Formula & Space group & Method & Remark & V$_5$Cr–Nb$_5$Cr mixing energy (Cmmm endmembers as reference) [meV per atom] \\
\hline
Nb$_3$V$_2$Cr & No. 65 & LDA (VWN) & doubtful: it includes the strain energy of another functional's geometry & 36.02 \\